{"formula": "RbLi2BiBr3Cl3", "sg": "P1", "xc": "r2SCAN", "longest Rb bond length in the first coordination shell [angstrom]": 3.583}